bilayer of WSSe (Se-W-S from the bottom) on MoSSe (S-Mo-Se from the bottom) midway between AbA BaB and AbA CbC stacking, stacking listed bottom to top, anions in uppercase, layers strained to a common in-plane lattice constant by rev-vdW-DF2 (remark: not checked against measurements; sensitive to the choice of valence shells) -> total energy referenced to the AbA BaB-stacked structure 27.23 meV per unit cell, spacing of the atomic planes bounding the van der Waals gap 3.366 Å
tBuCOOH adsorbed on dried amorphous SiO2, with strained, exposed Si and 1.4 free OH per nm², coverage 0.69 per nm², reacted: split into C5H9O2 (on Si) and H (on O), 1 O-H bond opened by r2SCAN+rVV10 (remark: this method missed its lab check; one small patch, and a learned potential made the glass; the surface is metastable, as it has a lower form; other products may be lower) -> reaction energy for chemisorption from the gas, with reaction at the surface (negative = exothermic) -3.06 eV